Computed values

silica (space group P2_1/c), -2.4% biaxial strain in the (001) plane by r²SCAN (remark: doubtful: two programs disagree under PBEsol) -> out-of-plane strain ε⊥ for the (001) orientation 0.130 %
AlGaN4Sc2 (space group P4/mmm), -1.2% biaxial strain in the (001) plane by HSE06 -> out-of-plane strain ε⊥ for the (001) orientation 0.907 %
Cu2HgSiSe4 (space group I-42m), -3% biaxial strain in the (001) plane by HSE06 -> out-of-plane strain ε⊥ for the (001) orientation 3.829 %
As4In2MgSn (space group I-42m), +1.5% biaxial strain in the (001) plane by HSE06 -> out-of-plane strain ε⊥ for the (001) orientation -1.684 %